{"formula": "HgBr3", "sg": "C2, #5", "xc": "PET-OMAD-S (machine-learned potential)", "remark": "doubtful: it relaxed to a cell whose proportions differ from the given one's by over 8%; without LO-TO splitting", "highest zone-center phonon frequency [cm⁻¹]": 189}
{"formula": "Ba2Ca2As2O", "sg": "I4/mmm, #139", "xc": "GGA-PBEsol", "elastic Debye temperature [K]": 292.8}
{"formula": "GeSe2", "sg": "I-42d, #122", "case": "biaxial ε∥ = -3%, (110) plane", "xc": "GGA-PBEsol", "energy relative to the unstrained cell [meV/atom]": 5.493, "mean in-plane stress, positive in tension [GPa]": -1.105}
{"formula": "Sr2HfSnO6", "sg": "C2/m, #12", "xc": "GGA-PBEsol", "remark": "doubtful", "hole mass (harmonic mean over directions) [m_e]": 2.082}